We ran HSE06 hybrid DFT on the point defect K_Y in AlB2-type yttrium diboride (P6/mmm, hexagonal) (sublattice concentration 1/8) and found that its density of states within about 0.4 eV of the Fermi level is 0.236 states/eV per atom.

When the point defect Pd_Pt (next to 6 Pt and 6 Rh) in Rh-Pt compound Rh5Pt7 (C2/m, monoclinic) (sublattice concentration 1/21) is calculated with HSE06 hybrid DFT, the substitution energy is 0.12 eV.

When Hg substituting for Ga in AgGaTe2 (I-42d) (1 in 8) is calculated with r2SCAN meta-GGA, the calculated widest gap near the Fermi level is 0.678 eV and the calculated gap between filled and empty levels is 0.000 eV. Measurements on undoped AgGaTe2 (chalcopyrite, I-42d) find a band gap of 1.32 eV (300 K).

We ran rVV10 on a sheet of ordered ZrSe1.5Te0.5 (Cm, monoclinic) (1 ML) and found that its formation energy is -1.09 eV per atom.

When ordered Ge1.5Si1.5N4 (Cc, monoclinic) is calculated with DFT (PBEsol), the bulk modulus is 199 GPa.

We ran r2SCAN meta-GGA on Rh2AuIn (P4/mmm) and found that its density of states within about 0.4 eV of the Fermi level is 0.829 states/eV per atom.

When the neutral point defect v_In (site 3 of 3) in ordered In0.6Al0.4P0.8Sb0.2 (Cm, monoclinic) (30-atom simulation cell) is calculated with r2SCAN meta-GGA, the mean outward shift of the defect site's first shell of neighbours is -0.150 Å and the largest shift of a host atom is 0.233 Å.

We ran DFT (PBEsol) on Sn2SiSe4 (Cm, monoclinic) and found that its volume is 28.4 Å³ per atom.